Calculated properties

- first intermediate in the aqueous cleavage of the Ge-Ge bond of Ge(GeH3)(OH)2-GeH3 (a cluster model of germanium) by F⁻, no further explicit waters, etchant at 1 mol/L, associative path; at this point: adduct: ωB97M-V/SMD//B3LYP-D4 Ge-Ge Wiberg bond order (bond to the leaving group) 0.91, intrinsic atomic orbital charge on the central Ge 0.99 e, intrinsic atomic orbital charge on the leaving Ge 0.21 e, Ge-F Wiberg bond order (new bond) 0.30
- amorphous In-Ga-Zn oxide (In:Ga:Zn = 2:3:1), O atom (bonded to 1 In, 1 Ga and 1 Zn; 3.25 Å from the defect) at an O vacancy with one H 2.6 Å away (charge -1; as H on metal; the missing O was bonded to 3 In; the metals nearest to the vacant site are In at 1.5 Å, In at 2.0 Å, In at 2.3 Å, Ga at 3.1 Å and Zn at 3.2 Å): LAK on r²SCAN geometries (remark: such values missed their lab check; a learned potential made the glass; metals trap two of the electrons, and in HSE06 such forms are almost never as stable as charge +1) quadrupole coupling C_Q of ¹⁷O 5.28 MHz
- initially bare α-Al2O3(0001), then modified (O replaced by 2 Cl: 2.9 per nm²), recoil ejection of AlCl from the surface, kick along the outward normal to the group fragment of 1 Al and 1 Cl as a whole, which has 2 Al-O and 2 Al-Cl bonds to the surface and whose Al lies 1.64 Å below the highest atom, 1.37 nm² cell at 0 K: RPBE on r²SCAN geometries (remark: not checked against measurements) frozen-atom removal energy (to take neutral fragment of 1 Al and 1 Cl far away with every atom frozen) 8.28 eV
- reaction Cu(C2H5)* + H* → Cu* + C2H6* on Al/Cu-terminated η2-CuAl(001) (axes b < c < a): rev-vdW-DF2 (remark: this method puts whole depositions too far uphill) reaction energy (each species adsorbed separately) 0.11 eV